First-principles data

Within dielectric-dependent range-separated hybrid r²SCAN, a freestanding 2H-phase WS2 monolayer with one W atom replaced by Ta under 4% in-plane biaxial tension (remark: such values missed their lab check) is found to have an E(0/-1) - E_VBM of 0.85 eV, an E_CBM - E(0/-1) of 1.06 eV and an ε(0/-1) vs. vacuum of -5.32 eV.
Within r²SCAN ΔSCF on r²SCAN+rVV10 geometries, a Hf atom (in C8H24HfN4; bonded to 4 N, and to Cl of the surface) of reacted Hf(NMe2)4 (turned into C8H24ClHfN4 (with Cl from the slab, on Si)) on Si0.5Ge0.5(100)-(2×1), with one Cl on each dimer atom (coverage 0.82 per nm²) (remark: not checked against measurements; one random arrangement of the alloy; other products may be lower; less sure for a transition metal in a compound) is found to have a Hf 4f7/2 chemical shift ΔEB relative to Hf with 4 N nearest neighbours in Hf(NMe2)4 vapour of 0.51 eV, an initial-state Hf 4f7/2 CLS referenced to Hf bonded to 4 N in Hf(NMe2)4 vapor of 1.67 eV and a final-state effect on the Hf 4f7/2 core-level binding-energy shift relative to Hf bonded to 4 N in gas-phase tetrakis(dimethylamido)hafnium (TDMAH) of -1.16 eV.
Within r²SCAN+rVV10, the etch step (*Si)(*SiF)SiF2 + F2(g) → (*Si)SiF3 + *SiF2 (F2 breaking the Si-Si chain bond; once the site has reacted with 1 F2) on Si(110):F (1 F per top Si) (cell area 1.25 nm²) (remark: its k-points omit Γ, so the gap may be too wide) is found to have a slab valence band maximum (VBM) including surface states, relative to vacuum, before reaction of -7.08 eV and a slab conduction band minimum (CBM) including surface states, relative to vacuum, before reaction of -5.07 eV.
NiCp(NO) adsorbed on Ni/Si-terminated NiSi(111) precovered with 2.6 N(CH3)2 per nm² (1.16 nm² cell) was studied in rev-vdW-DF2 (remark: this method missed its lab check on clean surfaces; the layer rearranges into a higher form than its reference, and a lower one may exist; an adsorbed state may be short-lived), where its E_ads (negative if bound) equals -2.05 eV and its adsorption energy relative to that on the clean surface (positive = destabilized) equals 0.71 eV.
Within binary-encounter-Bethe (BEB) theory on G0W0 levels//ωB97X-D3(BJ), gaseous SnF4 (name: tin tetrafluoride) (remark: not checked against measurements) is found to have a total ionization cross section at an incident electron energy of 500 eV of 4.49 Å² and a total ionization cross section at an incident electron energy of 1000 eV of 2.86 Å².
one argon atom introduced into the amorphous WSi2 structure (in one cell, at the highest saddle of the easiest endless path, with nearby atoms W 2.59, Si 2.61, Si 2.62, Si 2.65, Si 2.70, W 3.21, W 3.32 Å away, without zero-point energy) was studied in r2SCAN meta-GGA (remark: not checked against measurements; a site's energy may be too low, if the glass itself settled; a most stable site has a host atom moved to another place, and a lower one may have been missed; for H in metallic glasses such barriers are mostly above the measured ones; a learned potential made the glass), where its Ea,diff equals 4.75 eV.
Si-O bond breaking in the Al silicate model anion SiF3-OAl(OH)3⁻ by HF in aqueous solution (microsolvated by 3 extra waters, 1 mol/L etchant, associative route) was studied in LC-ωPBE-D3(BJ)/SMD//B3LYP-D4 (remark: this method missed its lab check; includes the metal's uptake of water; the metal may hold too few waters; forms with a further bridge, which can be much lower, were left out), where its relative Gibbs energy of intermediate 3 (adduct, 25 °C, separated reactants = 0) equals -11.2 kJ mol⁻¹, its free energy of the adduct INT4 relative to the isolated reactants at 25 °C equals -3.9 kJ mol⁻¹, its relative free energy ΔG of the Si–O bond-breaking transition state TS5 at 25 °C (separated reactants taken as zero) equals 24.4 kJ mol⁻¹ and its relative free energy of the product complex (PC) at 25 °C, with the sum of the isolated reactants set to zero equals 4.2 kJ mol⁻¹.
Within optB86b-vdW on r²SCAN geometries, Mg_i diffusion in dinickel silicide [Pnma, orthorhombic] (c > a > b) (remark: not checked against measurements; the whole cell distorts, so it may depend on the cell's size) is found to have a diffusion barrier along [010] of 1.21 eV, a barrier to long-range 3D migration of 1.65 eV and a highest saddle-point energy along the Mg diffusion path relative to bulk Mg of 4.84 eV.
one Cs atom on free-standing graphene bearing a double vacancy with 4 rim substitutions alternating between N and O was studied in rev-vdW-DF2 on r²SCAN+rVV10 geometries (remark: not checked against measurements), where its energy barrier for passing through the monolayer from the landing site equals 6.10 eV.
Within PBE0-D3(BJ)//ωB97X-D3(BJ), the gas-phase protolysis TaH(NH2)2Cp2 + NH3 → Ta(NH2)3Cp2 + H2 (remark: the same calculation in ωB97M-V missed its lab check on activation energies) is found to have an enthalpic barrier at 298 K from infinitely separated reactants along the singlet reaction path of 83.0 kJ mol⁻¹.
the gas-phase dissociation SiCl3(hfac)⁻ → SiCl2(hfac) + Cl⁻ (hfac: hexafluoroacetylacetonato) was studied in ωB97M-V//ωB97X-D3(BJ) (remark: not checked against measurements), where its energy of dissociation at 0 K equals 1.72 eV.
Within HSE06 hybrid DFT, F_C–V_C in 4H-carborundum (both on k sites of C, spin moment 1 μB in charge state 0 and 0 μB in charge state -1) (remark: such values missed their lab check) is found to have a relaxation energy in charge state 0, from the equilibrium geometry of charge state -1 of 0.63 eV and a relaxation energy in charge state -1, from the equilibrium geometry of charge state 0 of 0.61 eV.
Within LAK with a full core hole on r²SCAN geometries, an O atom (neighbours Ga at 1.81 Å (which has 4 O), Zn at 1.90 Å (4 O), Zn at 1.92 Å (4 O)) in a-Ga-Zn-O (cation ratio Ga:Zn = 1:5) (quenched sample no. 6, free of defects, convolved with a 1 eV broadening function, energies calibrated on the observed peak of ZnO) (remark: not checked against measurements; a learned potential made the glass) is found to have a X-ray absorption cross-section σ at O K-edge peak 1 of 3 of 1.03 Mb, an O K-edge XAS peak cross-section (peak 2 of 3) of 1.03 Mb and an O K-edge absorption cross section at the 3rd of 3 peaks of 0.42 Mb.
Within PBEsol on HSE06 geometries, Te_P–V_Ga in gallium monophosphide (-1 charge state, S = 1/2, symmetry close to Cs) is found to have a sum of Ga atomic spin populations of 0.11 electrons, a sum of P atomic spin populations of 0.87 electrons and a sum of Te atomic spin populations of 0.01 electrons.
Within RPBE on rescaled r²SCAN geometries, C trapped at a vacancy of Mo in Mo3Si [Pm-3n] (C next to 1 Si and 5 Mo, including the vacancy's formation, C taken from CH4 with release of H2, removed Mo referred to the pure element) (remark: not checked against measurements) is found to have an E_sol (no ZPE) of 4.76 eV and a solution energy including r2SCAN zero-point energy of 4.17 eV.
Within HISS + one-dimensional multiphonon theory with HSE06 coupling, interstitial Pt in zinc-blende GaAs [F-43m] (net spin 1 μB at charge +1 and 0 μB at charge 0) (remark: from an extrapolated curve; near or past the s-wave limit, so it only shows fast capture; such values missed their lab check badly, and real capture can be far faster) is found to have a σp (direct multiphonon, 300 K, q = 0) of 7.5e-14 cm².
Within PBE0-D3(BJ)/SMD//B3LYP-D4, the aqueous cleavage of the In-O bond of [In(OH)3-OSi(OH)3]⁻ (a cluster model of a silicate of In) by HF (3 further explicit waters, etchant at 1 mol/L, a path on which the metal first binds the new group) (remark: this method missed its lab check; the metal has fewer neighbors than in many solids, so may react far more easily than its film; the metal may hold too few waters; ωB97M-V's barriers on metals are below measured ones; forms with a further bridge, which can be much lower, were left out) is found to have an overall free-energy barrier ΔG‡ (25 °C, largest climb from the reactants or any earlier minimum) of 27.3 kJ mol⁻¹ and a log10(k_Eyring/s⁻¹) per bond at 25 °C with 1 mol/L etchant of 8.0.
Ta_Hf–N_i in m-hafnium(IV) oxide (charge -3, spin 1/2, about C1 symmetry, nucleus: Hf with 7 O at 2.04 to 2.24 Å, 3.48 Å from the atom with the most spin) was studied in DD-PBE0 on HSE06 geometries, where its atomic spin population (Voronoi partitioning) equals 0.006 electrons.
Within optB86b-vdW, the AbC CbA-stacked PtSSe/PtSe2 heterobilayer with PtSSe on top, ordered S-Pt-Se from the bottom (stacking listed bottom to top, anions in uppercase, layers strained to a common in-plane lattice constant) (remark: not checked against measurements; sensitive to the choice of valence shells) is found to have a relative energy ΔE (reference: AbC AcB stacking) of 123.19 meV per unit cell and a spacing of the atomic planes bounding the van der Waals gap of 3.663 Å.
Within DD-r²SCAN, N on O's site in bixbyite In2O3 [Ia-3] (net spin 2 μB at charge +3 and 1 μB at charge +2) is found to have a generalized coordinate change ΔQ, charge states +3/+2 of 3.68 amu^½ Å and a largest single-atom relaxation between charge states +3 and +2 of 0.25 Å.
Zn_Al–V_N in aluminium nitride (total magnetization (μB): 1 for q = +1, 0 for q = 0) was studied in r2SCAN meta-GGA (remark: such values missed their lab check), where its luminescence band width at 0 K for capture of an electron by the defect with charge +1 equals 0.52 eV.
In_Nb in niobium disilicide [P6_222, hexagonal] (Δμi ≤ 0 and vacancy E_f ≥ 0 as the only bounds on the rich limits, no limits from other compounds) was studied in PBEsol on r²SCAN geometries (remark: not checked against measurements), where its solution energy of In under Nb-rich conditions, relative to bulk In equals 4.57 eV and its solution energy of In under Si-rich conditions, relative to bulk In equals 2.60 eV.
A Zn atom (bonded to 4 O at 1.89 to 2.01 Å) in a-Ga-Zn-O (cation ratio Ga:Zn = 1:1) (defect-free quenched configuration #3) was studied in HSE06 on r²SCAN geometries (remark: such values missed their lab check; a learned potential made the glass), where its nuclear quadrupole coupling constant C_Q of ⁶⁷Zn equals -19.4 MHz.
Ni(CH2CHCH2)Cp adsorbed on Al/Ni-terminated NiAl(110) precovered with 4.3 C2H5 per nm² (supercell area of 0.94 nm²) was studied in rev-vdW-DF2 (remark: this method missed its lab check on clean surfaces), where its E_form referenced to the isolated gas-phase Ni(allyl)Cp molecule equals -0.38 eV and its adsorption energy relative to that on the clean surface (positive = destabilized) equals 0.22 eV.